Calculated properties

Rh(111) with no preadsorbed species, band of the antisymmetric Rh-N stretch of NH bonded to N and two Rh (one mode per cell) at the reacting site after the step N2H4 → NHNH2* + H* (N2H4 dissociates at a bond to H), slab model with a cell area of 1.0 nm²; GGA-PBEsol (remark: such values missed their lab check in r2SCAN+rVV10; the product may have lower forms); harmonic wavenumber 375 cm^-1
α-cristobalite SiO2(101) surface with 4.9 single silanol groups per nm², band of the bend of OH bonded to Si (mixed with the Si-O stretch of OH bonded to Si; motion of the slab's own bonds; 4 modes per cell) at the reacting site after the step O-SiMe3* + SiCl4 → O-SiCl3* + SiMe3Cl (earlier: SiMe3(NMe2) binds at O-H and loses NMe2 as HNMe2), slab model with a cell area of 1.6 nm²; r2SCAN+rVV10 (remark: such values missed their lab check in r2SCAN+rVV10; the product may have lower forms); harmonic vibrational frequency (intensity-weighted average) 884 cm^-1
amorphous Si3N4 with 4.3 F and 4.3 NH per nm², band of the Si-F stretch of F bonded to Si (the higher in wavenumber of 2 such; one mode per cell), slab model with a cell area of 1.2 nm²; rev-vdW-DF2 (remark: such values missed their lab check in r2SCAN+rVV10; one small patch, and a learned potential made the glass); harmonic wavenumber 897 cm^-1
Ru(0001) with no preadsorbed species, band of the rock of CH3 bonded to three Ru (the higher in wavenumber of 2 such; one mode per cell) at the reacting site after the step AlMe2(OiPr) → AlMe(OiPr)* + Me*, slab model with a cell area of 1.0 nm²; rev-vdW-DF2 (remark: such values missed their lab check in r2SCAN+rVV10; the product may have lower forms); harmonic wavenumber 489 cm^-1
zinc-blende AlAs (F-43m), Be on Al's site next to interstitial H, charge 0, C3v symmetry, local vibrational mode: the 3rd highest of 5, a bend or wag of H across its bonds to As and Be, 2-fold degenerate; HSE06 at r2SCAN's lattice (remark: may lie within the host's longitudinal optical band); harmonic frequency calculated in the 64-atom host supercell with one k-point 428 cm^-1
hydroxylated monoclinic HfO2(-111), with 2.3 terminal OH and 2.3 bridging OH per nm², band of the bend of OH bonded to two Hf (mixed with the bend of CH bonded to two C and Hf; one mode per cell) at the reacting site after the step O-H* + HfCp2Cl2 → O-Hf(C5H5)2Cl* + HCl, 1.3 nm² cell; r2SCAN+rVV10 (remark: such values missed their lab check in r2SCAN+rVV10; the product may have lower forms); harmonic wavenumber 987 cm^-1; harmonic freq. (deuterated, H → D) 710 cm^-1
gallium mononitride (GaN), (Be_Ga + P_N) complex, charge 0, Cs symmetry, local vibrational mode: the highest of 6, mainly a stretch of P-Be, in a phonon gap; r²SCAN (remark: its lab check passed, but had no case like this); harmonic wavenumber 524 cm^-1
Si(100)-(2×1), with one H on each dimer atom, band of the rock of CH3 bonded to C (mixed with the rock of CH2 bonded to two C; rock of CH2 bonded to C and Si; one mode per cell) at the reacting site after the step Si-H* + Si(nPr)(OMe)3 → Si-Si(nPr)(OMe)2* + MeOH, 1.2 nm² cell; r2SCAN+rVV10 (remark: the product may have lower forms); harmonic wavenumber 794 cm^-1